ordered Sn0.5Ge0.5Se2 (space group P-42c) (T = 600 K) was studied in r2SCAN+rVV10, where its cubic forces at classical thermal displacements percent of harmonic equals 25, its four phonon percent of heat carrying phonons scattering equals 22 and its tunnelling percent of conductivity equals 20.